six-layer hexagonal BaRuO3, S-for-O substitution (S(O)) (site 2 of 2), sublattice concentration 1/18; r2SCAN+D3(BJ)-ATM; N(E) within ~0.4 eV of EF 0.650 states/eV per atom
famatinite Cu3SbS4, Cd-for-Sb substitution (Cd(Sb)), sublattice concentration 1/4; MS1; N(E) within ~0.4 eV of EF 0.439 states/eV per atom
LaIr2B2N (space group I4/mmm), Rh-for-Ir substitution (Rh(Ir)), sublattice concentration 1/10; BEEF-vdW; N(E) within ~0.4 eV of EF 0.191 states/eV per atom
AuCuIn (space group I4mm); vdW-DF-cx; N(E) within ~0.4 eV of EF 0.308 states/eV per atom
skutterudite BaFe4Sb12; DFT-LDA; N(E) within ~0.4 eV of EF 0.810 states/eV per atom; spin polarization P close to the Fermi level -42.51 %; largest atomic spin magnetic moment 0.489 μ_B
TiTa5Pt2 (space group P-4m2); HSE; N(E) within ~0.4 eV of EF 0.610 states/eV per atom
LaVNiP2 (space group I-4m2), neutral Ni-on-vanadium antisite (Ni(V)), 25-atom host supercell; r²SCAN; N(E) within ~0.4 eV of EF 0.541 states/eV per atom; spin polarization P close to the Fermi level 19.12 %; total magnetic moment per cell 5.074 μ_B; largest atomic spin magnetic moment 1.229 μ_B
TiTe (space group P-6m2); r2SCAN-L; N(E) within ~0.4 eV of EF 0.591 states/eV per atom
In3Ga2Te5 (space group C2/m); r²SCAN; N(E) within ~0.4 eV of EF 0.401 states/eV per atom
Hf2V3Rh (space group R-3m), neutral Hf-on-V antisite, 24-atom cell; GGA-PBEsol; N(E) within ~0.4 eV of EF 0.941 states/eV per atom
Be17Hf2 (space group R-3m); optB86b-vdW; N(E) within ~0.4 eV of EF 0.158 states/eV per atom
TaCr3S8 (space group R-3m), neutral S vacancy (V(S)) (next to 3 Cr), 24-atom host supercell; AM05; N(E) within ~0.4 eV of EF 0.436 states/eV per atom; spin polarization P close to the Fermi level 77.76 %; total magnetic moment per cell 15.97 μ_B; largest atomic spin magnetic moment 2.855 μ_B